According to DFT (r2SCAN), interstitial O2 in amorphous Ga-Zn-O (Ga:Zn = 5:1) (void-adjacent site where it sits as triplet O2 in charge state 0, neither O bonded to a metal) (remark: a learned potential made the glass; not checked against measurements, and a related check on crystals missed; one site in one model) has an effective two-electron correlation energy (U_eff) of 0.62 eV.
According to HSE06 (partly with r2SCAN force constants) + T-matrix and Boltzmann transport, Zn-site C (C_Zn) in ZnTe (with 1 × 10²⁰ cm⁻³ of charge-neutral defects) (remark: the same calculation in r2SCAN missed its lab check; from a small supercell, whose images affect the defect strongly) has a ⟨τph-def⁻¹⟩ at 0.5 THz of 0.43 ns⁻¹, a ⟨τph-def⁻¹⟩ at 1 THz of 16 ns⁻¹, a ⟨τph-def⁻¹⟩ at 1.5 THz of 49 ns⁻¹ and a ⟨τph-def⁻¹⟩ at 2 THz of 48 ns⁻¹.
At the r2SCAN+rVV10 level, the etch step (*Si)2(*SiF)GeF + HF(g) → (*Si)2GeF2 + *SiHF (HF breaking the Ge-Si dimer bond; Ge in place of the reacting Si atom) on Si(100)-(2×1), with one F on each dimer atom (1.18 nm² cell) (remark: not checked against measurements) shows an E_ads before reaction (negative = bound) of -0.58 eV.
According to r2SCAN on HSE06 geometries, Ga-site Ru (Ru_Ga) in GaN (charge -1, spin 2, about Cs symmetry, nucleus: Ru with 4 N at 2.13 to 2.16 Å, part of the defect and with the most spin) (remark: transition-metal guests' couplings missed their lab check; the ground state is unsure; the orbital term is left out, and may be large) has a ¹⁰¹Ru isotropic hyperfine constant of 68.9 MHz and a ¹⁰¹Ru anisotropic hyperfine constant b (A∥ = a + 2b) of -7.90 MHz.
At the r2SCAN+rVV10 level, a tetragonal-phase (P4mm) BaTiO3 (001) capacitor with a SrO-ended SrRuO3(001) lower electrode and an Ag(001) upper electrode, shorted (17 cation planes thick, ending in TiO2, cubic perovskite SrRuO3 and fcc Ag strained to fit the film, abrupt single-domain model, polarized away from the top interface, reached by spontaneous reversal from the opposite polarity, planes counted from the interface that the polarization points away from) (remark: not checked against measurements) shows a DOS at the Fermi level in cation layer 7 of 0.0034 per eV per cation, a DOS at the Fermi level in cation layer 8 of 3.5e-05 per eV per cation, a DOS at the Fermi level in cation layer 9 of 0.0017 per eV per cation, a DOS at the Fermi level in cation layer 10 of 1.8e-05 per eV per cation, a DOS at the Fermi level in cation layer 11 of 0.00094 per eV per cation and a DOS at the Fermi level in cation layer 12 of 1.3e-05 per eV per cation.
At the hybrid DFT (HSE06) level, V_Ga near the interface of SiO2 on the polar faces of Al0.25Ga0.75N (5.8 Å deep in Al0.25Ga0.75N, measured from interface 1 (metal-polar (0001) face of Al0.25Ga0.75N against SiO2), 4 N neighbours) (remark: one site in one model; a broken-symmetry spin state) shows a total spin moment in charge state +1 of 0.00 μ_B, a d(N–N), shortest across the vacancy in the +1 charge state of 3.60 Å and a largest atomic Hirshfeld spin population, on N, charge state +1 of -0.76 μ_B.
At the hybrid DFT (HSE06) level, a defect pair of Ga-site Li and O-site S (Li_Ga–S_O) in beta-Ga2O3 (charge +1, spin 1/2, on the Ga site with 4 O at a mean 1.84 Å and the O site with 3 Ga at a mean 1.91 Å, about C1 symmetry, nucleus: O with 3 Ga at 1.84 to 1.97 Å, 2.78 Å from the atom with the most spin) (remark: this charge is never the stable one) shows a ¹⁷O A_iso of -34.1 MHz, a ¹⁷O anisotropic hfi parameter (A∥ − a)/2 of -12.5 MHz, a CQ(¹⁷O) of 4.21 MHz, an EFG asymmetry (Vxx − Vyy)/Vzz of 0.62, an atomic spin population (Voronoi partitioning) of 0.077 electrons and a Ns↑ − Ns↓ in the atom's PAW sphere of 0.004 electrons.
According to PBEsol + a Boltzmann size-effect model, C14 YOs2 [P63/mmc] ((10-11) top surface, current along [-12-10], single crystal with fully diffuse surfaces) (remark: not checked against measurements; its bulk resistivity comes from a calculation that missed its lab check; the phonons aren't converged; the lattice has imaginary phonons at 295 K in one or more functionals; the mean free path is too short for Boltzmann transport to be reliable) has a square-wire resistivity at 295 K and 5 nm linewidth of 110 uOhm cm, a square-wire resistivity at 295 K and 10 nm linewidth of 97.8 uOhm cm and a square-wire resistivity at 295 K and 20 nm linewidth of 91.9 uOhm cm.
At the rev-vdW-DF2//r2SCAN+rVV10 level, the reaction O-H* + O-AlBr2* → (O)2AlBr* + HBr (later ligand exchange; following O-H* + AlBr3 → O-AlBr2* + HBr; the grafted Al is bonded to one O and two OH of the surface) on OH-terminated α-Al2O3(0001) with a bridging-OH coverage of 15.3 per nm² (1.37 nm² supercell) (remark: r2SCAN+rVV10 missed its lab check on barriers) shows an activation barrier of 0.39 eV, a reverse reaction barrier measured from an intermediate of 0.16 eV and an overall reaction barrier, maximum energy rise from any state to a subsequent state, including product desorption of 0.71 eV.
At the hybrid DFT (HSE06) level, C migration by the vacancy mechanism in ZrSiO4 [I41/amd] (path: the lowest for long-range travel, on O's site, paired with a vacancy of O, charge -2) (remark: not checked against measurements) shows a lowest principal value of the elastic dipole difference, saddle point minus orientation-averaged ground state (positive = expansive) of -25.9 eV, a middle eigenvalue of ΔP = P_saddle − ⟨P_ground state⟩, with ⟨ ⟩ the average over orientations (positive for lattice expansion) of -15.1 eV and a maximum eigenvalue of the elastic dipole difference P_saddle − ⟨Pgs⟩, with ⟨ ⟩ the average over orientations (positive = expansive) of 2.7 eV.
At the r2SCAN+rVV10 level, the band of the O-H stretch of weakly hydrogen-bonded OH bonded to Si (2 modes per cell) at the reacting site after the step In-O-H* + HfCl4 → In-O-HfCl3* + HCl (earlier: InMe3 binds at O-H and loses Me as CH4, then H2O replaces the grafted group's Me with OH, releasing CH4 (twice)) on α-cristobalite SiO2(101) with 4.9 single silanols per nm² (1.6 nm² cell) (remark: the product may have lower forms) shows a mean internuclear distance r of the bonds taking part in the stretch of 0.964 Å, a Cartesian interatomic force constant along the bond of 48.6 eV/Å² and a length of the H···Cl or H···O hydrogen bond of 2.51 Å.
At the LC-ωPBE + transition-state theory with a kT/h prefactor level, a Ge dangling-bond centre with two Ge and one Si neighbours near the interface of SiO2 and relaxed Si0.25Ge0.75(001) (0.5 Å into the Si0.25Ge0.75 from interface 2, total charge 0, reaction: Ge• + NH3 → Ge-NH2 + H) (remark: one path at one site in one model; the bonds that change differ from those named; the released atom ends up bonded, not free; an end point may not be fully relaxed; not checked against measurements) shows a log10(k_rev/s⁻¹) with zero-point energy correction at 125 °C of 4.6 and a log10(k_rev/s⁻¹) with zero-point energy correction at 400 °C of 8.2.
At the HSEsol level, a defect pair of Hf-site Lu and Hf-site Ta (Lu_Hf–Ta_Hf) in m-HfO2 (most favourable atomic arrangement for each defect charge) (remark: the supercell may bias an open shell's anisotropy; not checked against measurements) shows a ∂E^f/∂ε_biax, (001) plane, tensile ε > 0, q = -1, EF = VBM of -72 meV/% and a first derivative of the defect formation energy with respect to tensile strain, [100] uniaxial stress, q = -1, Fermi level pinned at the top of the valence band of -73 meV/%.
At the hybrid DFT (HSE06) level, Ge on Zr's site next to Nb on Zr's site in monoclinic ZrO2 [P21/c] (in its lowest form at each charge) (remark: its two charges lie on unlike sites or axes; not checked against measurements) shows a defect level E(+1/-1) − Ev, hydrostatic strain with ΔV/V₀ = -1.5% of 3.799 eV, a defect level E(+1/-1) − Ev, hydrostatic strain with ΔV/V₀ = +1.5% of 3.582 eV, a Fermi level above EV at which the stable charge state changes between +1 and -1, with -2% biaxial strain in the (001) plane of 4.077 eV, a Fermi level above EV at which the stable charge state changes between +1 and -1, with +2% biaxial strain in the (001) plane of 3.377 eV, a thermodynamic transition level ε(+1/-1) relative to the valence band maximum, uniaxial stress along [100] giving -1% strain of 3.756 eV and a thermodynamic transition level ε(+1/-1) relative to the valence band maximum, uniaxial stress along [100] giving +1% strain of 3.604 eV.
According to DFT (r2SCAN), an O atom (bonded to 1 In, 1 Ga and 2 Zn; 2.92 Å from the defect) at an O vacancy (charge +2; the missing O was bonded to 4 In; nearest metals In at 2.3 Å, In at 2.4 Å, In at 2.4 Å, Zn at 2.8 Å and In at 3.3 Å) in a-In–Ga–Zn–O with cation ratio In:Ga:Zn = 1:1:2 (remark: not checked against measurements; a learned potential made the glass; includes a lasting rearrangement of the glass; without the cell's charged background, about 0.2 eV higher per unit of positive charge; with the core hole its sign may differ) has a ΔEB(O 1s, initial state) with respect to the pristine-film O average of 0.16 eV and an initial-state contribution to the O 1s binding energy shift, referenced to the same atom with no defect present of 0.15 eV.
According to ωB97M-V/C-PCM//B3LYP-D4, Si–Si bond scission by aqueous OH⁻ in SiF3-Si(GeH3)3 (SiGe cluster model) (3 additional explicit water molecules, 1 M etchant, associative mechanism) (remark: this method missed its lab check) has an overall free-energy barrier ΔG‡ (25 °C, largest climb from the reactants or any earlier minimum) of 49.7 kJ mol⁻¹ and a lg(k/s⁻¹) per bond from Eyring theory at 25 °C and c(etchant) = 1 mol/L of 4.1.
At the HSE06 on r2SCAN geometries level, an O atom (bonded to 1 In, 2 Ga and 1 Zn; 3.23 Å from the defect) at an O vacancy holding one H (charge +1; as H on metal; the missing O was bonded to 3 Ga; nearest metals Ga at 1.7 Å, Ga at 1.9 Å, Ga at 2.4 Å, Ga at 3.6 Å and Ga at 3.8 Å) in amorphous In-Ga-Zn oxide (In:Ga:Zn = 1:4:1) (remark: such values missed their lab check; a learned potential made the glass) shows a ¹⁷O C_Q of 2.95 MHz.
At the r2SCAN+rVV10 level, initially unpassivated HfN(100) with fluorine adsorbed to an areal density of 14.7 atoms/nm² (0.81 nm² supercell) (remark: a rebuilt layer, which a real surface needn't reach; r2SCAN+rVV10's magnetism here may be an artefact) shows a WF of 5.76 eV and a change in work function from the unmodified surface of 3.31 eV.
At the LAK on r2SCAN geometries level, an In atom (bonded to 5 O; to 6 O without the defect; 2.34 Å from the defect) at an O vacancy (charge 0; the missing O was bonded to 3 In and 1 Zn; nearest metals In at 2.2 Å, In at 2.3 Å, Zn at 2.4 Å, Zn at 3.2 Å and Zn at 3.2 Å) in a-In–Ga–Zn–O with cation ratio In:Ga:Zn = 2:1:3 (remark: such values missed their lab check, which had only other elements; a learned potential made the glass; it may ionize in a larger cell; includes a lasting rearrangement of the glass) shows a ¹¹⁵In NQCC (C_Q) of -236 MHz.
At the BEEF-vdW on rescaled rev-vdW-DF2 geometries level, Ir in place of one Si atom 2.6 Å below the Si/Ti-terminated Ti5Si3(0001) surface (remark: the same calculation in rev-vdW-DF2 missed its lab check on pure metals; not fully relaxed; reference state: run without spin, though it may be magnetic) shows an energy of the impurity at this site relative to the same kind of site 5.1 Å deep (negative means more stable here) of -0.37 eV.
At the RPBE on rescaled PBEsol geometries level, a substrate-free layer, 0.4 nm thick, parallel to the (111) plane of Ni [Fm-3m, #225] (2-atomic-layer film with current flowing along [10-1] at 300 K) (remark: not checked against measurements) shows a width-normalized ballistic conductance at ΔEF = -0.2 eV of 8.80 G₀/nm, a width-normalized ballistic conductance at ΔEF = -0.1 eV of 8.50 G₀/nm, a width-normalized ballistic conductance at ΔEF = +0.1 eV of 9.31 G₀/nm and a width-normalized ballistic conductance at ΔEF = +0.2 eV of 9.55 G₀/nm.
At the hybrid DFT (HSE06) level, interstitial Ga near the interface of a-SiO2 on a-InGaZnO4 (interface model 2) (2.3 Å into the amorphous SiO2 from interface 2, bonded to 4 O at charge +3, bonded to 1 O at charge +1, Fermi level at the VBM of amorphous InGaZnO4, against α-Ga) (remark: one site in one model; not converged with the cell's size; its depth differs with its charge; a hybrid's energy for a metal is a doubtful reference; not checked against measurements) shows a defect formation energy in charge state +3 of -6.79 eV.
According to r2SCAN on r2SCAN+rVV10 geometries, a surface Cu atom (bonded to H and 9 Cu, and to Sb of the adsorbate; 0.1 Å above the adsorbate-free surface's top heavy atom; one of 2 alike) beside reacted SbH3 (split into H2Sb (on Cu) and H (on Cu)) on adsorbate-free Cu (111) facet (surface concentration Γ = 1.14 nm⁻²) (remark: other products may be lower) has a Q_Bader of Cu (ground state) of 0.03 e, a Bader charge on core-ionised Cu, counting the hole's positive charge of 0.54 e and a difference between the highest and lowest initial-state Cu 2p3/2 shifts of like atoms of 0.11 eV.
At the hybrid DFT (HSE06) level, a defect pair of O-site S and the O vacancy (S_O–V_O) in rhombohedral LaAlO3 [R-3c, #167] (in the energetically most favorable arrangement on its migration route) (remark: rough, as the host's stress is far from linear; a rival form or path lies close; not checked against measurements) shows a V_rel (q = +2, EF = VBM) of 16.6 Å³ and a relaxation volume in charge state +2 with the Fermi level at the conduction band minimum of 13.7 Å³.
According to optB88-vdW//rev-vdW-DF2, atomic H adsorbed on Rh(211) precovered with 1.7 (Cp) per nm² (1.78 nm² cell) (remark: the same calculation in rev-vdW-DF2 missed its lab check on clean surfaces; the search may have missed a lower arrangement of the layer; the clean surface's cell may differ in width) has an E_ads − E_ads(clean surface), positive if weaker of -0.03 eV.
According to r2SCAN-D4//ωB97X-D3(BJ), the gas-phase oxidative addition of Si2H6 to the N,N'-dimethylacetamidinate complex Rh(Me-amd)(CO)2, forming Rh(Me-amd)(SiH3)2(CO)2 (Me-amd: N,N'-dimethylacetamidinate) (remark: the same calculation in ωB97M-V missed its lab check on activation energies) has an enthalpy of the singlet transition state relative to the separated reactants at 298 K of 36.8 kJ mol⁻¹.
According to DFT (r2SCAN), an O atom (bonded to 2 In and 2 Zn; 3.38 Å from the defect) at interstitial H (charge -1; as a hydroxyl; nearest metals Zn at 2.5 Å, Zn at 2.7 Å, In at 2.8 Å, In at 2.8 Å and In at 2.9 Å) in In-Zn-O in the amorphous phase (In:Zn at. ratio 5:1) (remark: not checked against measurements; a learned potential made the glass; it may ionize in a larger cell; metals trap two of the electrons, and in HSE06 such forms are almost never as stable as charge +1; without the cell's charged background, about 0.2 eV higher per unit of positive charge; with the core hole its sign may differ) has a ΔEB(O 1s, initial state) with respect to the pristine-film O average of 0.79 eV and an initial-state contribution to the O 1s binding energy shift, referenced to the same atom with no defect present of 0.20 eV.
At the transition-state theory on rev-vdW-DF2//r2SCAN+rVV10 level, the etch step (*N)2(*NH)Ge(NH2) + HF(g) + H2O(g) → (*N)2(*NH)GeF + H2O(g) + NH3(g) (HF replacing NH2, with H2O as the proton's relay; Ge in place of the reacting Si atom) on β-Si3N4(0001) with NH2 and NH coverages of 6.0 and 6.0 nm⁻² (cell area 1.50 nm²) (remark: r2SCAN+rVV10 missed its lab check on barriers) shows a log10 of the elementary-step rate constant in s⁻¹ from the adsorbed state at T = 25 °C of -3.6, a log10 of the elementary-step rate constant in s⁻¹ from the adsorbed state at T = 250 °C of 3.5 and a log10 of the elementary-step rate constant in s⁻¹ from the adsorbed state at T = 600 °C of 7.2.
At the DFT (r2SCAN) level, an O atom (bonded to 3 In; 3.36 Å from the defect) at an O vacancy holding two H (charge +2; as one H on metal and a hydroxyl; the missing O was bonded to 3 In; nearest metals In at 2.2 Å, In at 2.3 Å, In at 2.4 Å, In at 3.2 Å and In at 3.2 Å) in amorphous In2O3 (remark: such values missed their lab check; a learned potential made the glass) shows a ¹⁷O C_Q of 4.43 MHz and an electric-field-gradient (EFG) asymmetry η of 0.35.
According to ωB97M-V/SMD//B3LYP-D4, the second intermediate in the aqueous cleavage of the Si-O bond of Si(OH)2-O in the ring Si(OH)2O(SiH2O)4 (a cluster model of SiO2) by two HF (3 further explicit waters, etchant at 1 mol/L, its parts already together, associative path; at this point: adduct) has a Wiberg bond index of the Si–O bond to the leaving group of 0.41, a charge of the central Si in Knizia's intrinsic atomic orbital scheme of 1.92 e, an IAO-derived partial atomic charge on the O being displaced of -0.87 e and a Wiberg bond index of the newly formed Si–F bond of 0.52.
According to DFT (r2SCAN), a Zn atom (bonded to 4 O; 3.28 Å from the defect) at an O vacancy holding one H (charge +1; as H on metal; the missing O was bonded to 1 Ga and 3 Zn; nearest metals Zn at 1.8 Å, Zn at 1.8 Å, Zn at 2.7 Å, Zn at 2.9 Å and Ga at 2.9 Å) in a-In–Ga–Zn–O with cation ratio In:Ga:Zn = 1:3:6 (remark: such values missed their lab check; a learned potential made the glass; includes a lasting rearrangement of the glass) has a ⁶⁷Zn quadrupole coupling C_Q (eQV_zz/h) of 15.6 MHz and an electric-field-gradient (EFG) asymmetry η of 0.51.
According to harmonic transition-state theory on RPBE//rev-vdW-DF2, the elementary step HCOOH* → HCOO* + H* on I-covered Mo(321) with 5.4 preadsorbed I atoms per nm² (supercell area of 1.11 nm²) (remark: the layer rearranges into a higher form than its reference, and a lower one may exist) has a log10 of the site-normalized backward rate constant in s⁻¹ at unit coverages, 300 °C of 0.7.